Calculated properties

Q: What does r²SCAN+rVV10 give for initially bare ZrN(100), after adsorbing 7.2 H per nm² (0.84 nm² cell) (remark: a rebuilt layer, which a real surface needn't reach; from a provisional projection)?
A: The mean ICOHP of the intact Zr–N back bonds before modification, for surface Zr bonded to 1 H of the added atoms is -3.69 eV and the ⟨ICOHP⟩ of intact Zr–N backbonds, after modification, surface Zr with 1 added H is -3.59 eV.

Task: estimate the r²SCAN+rVV10 result for reconstructed F/NH-containing amorphous Si₃N₄ with 3.4 nm⁻² of N each substituted by 3 F (in-plane supercell area: 1.16 nm2) (remark: a rebuilt layer, which a real surface needn't reach; from a provisional projection; one patch of a glass that a learned potential made).
Answer: average ICOHP of uncleaved silicon–nitrogen back bonds before the surface is modified (raised surface Si with 2 added F attached) -8.42 eV and mean post-modification ICOHP of the unbroken back bonds to nitrogen for a lifted surface silicon atom bonded to 2 of the added fluorine atoms -8.27 eV